DD-PBE0 on HSE06 geometries predicts that the Sc$_{Hf}$-Sc$_{Hf}$ complex in baddeleyite-type hafnia (charge -1, spin 1/2, about C1 symmetry, nucleus: O with 2 Hf at 2.03 to 2.11 Å and 1 Sc at 2.06 Å, 2.81 Å from the atom with the most spin) (remark: this charge is never the stable one) has an isotropic part of the ¹⁷O hyperfine tensor of -6.84 MHz, a ¹⁷O anisotropic hfi parameter (A∥ − a)/2 of -7.02 MHz, an oxygen-17 quadrupole coupling constant (QCC) of -0.87 MHz and a Voronoi atomic spin population ρ of 0.040 electrons.

DD-PBE0 on HSE06 geometries gives the N$_{O}$-Cu$_{i}$ complex in alpha-aluminum oxide (charge +3, spin 3/2, about C1 symmetry, nucleus: O with 4 Al at 1.90 to 2.09 Å and 1 Cu at 1.98 Å, 3.9 Å from the atom with the most spin) an isotropic part of the ¹⁷O hyperfine tensor of -8.24 MHz, a ¹⁷O anisotropic hfi parameter (A∥ − a)/2 of -5.32 MHz, an oxygen-17 quadrupole coupling constant (QCC) of 2.36 MHz and a Voronoi atomic spin population ρ of 0.076 electrons.